* C2H5N5 (space group P3_1): r²SCAN+rVV10 shifted to the HSE06 gap ordinary index no at 589 nm (E ⊥ c) 1.67, refractive index along the c axis at 589 nm 1.79
* Al2 La1 Rh2 (space group I4/mmm): r²SCAN worst-axis resistivity scaling figure of merit ρ0 × λ 18.2 ×10⁻¹⁶ Ω m²
* Sc1 Y3 Zn2 (space group P4/mmm): r²SCAN reflectivity (450 nm) 48 %, reflectivity (550 nm) 48 %, reflectivity (633 nm) 45 %, reflectivity (650 nm) 45 %
* Au1 Mg1 Na1 Te2 (space group P2/c): r²SCAN r2SCAN Eg w/o SOC 1.54 eV
* Al1 Ge5 Zr3 (space group Amm2): r²SCAN 4d-projected electron count per Zr site in the occupied bands 3.3, occupied Zr 4d band center relative to the Fermi level -2.44 eV, 3p-projected electron count per Al site in the occupied bands 2.0, occupied Al 3p band center relative to the Fermi level -3.75 eV, 4s-projected electron count per Ge site in the occupied bands 1.3, occupied Ge 4s band center relative to the Fermi level -8.80 eV
* Al1 O6 Y3 (space group Cmc2_1): r²SCAN elastic tensor component C44 65.2 GPa, elastic tensor component C55 58.6 GPa, elastic tensor component C66 52.8 GPa
* Fe6 Ge1 Mn6 Si3 (space group R-3m): r²SCAN magnetic moment per atom 0.00 Bohr magnetons per atom
* C20H32CoN10O8 (space group P-1): r²SCAN+rVV10 formation energy from the elements -0.23 eV/atom